AlGa4N3O3 (Pmm2)
functional: r²SCAN50
E_mix (ref. Al5N3O3 and Ga5N3O3, both Pmm2): 40.99 meV per atom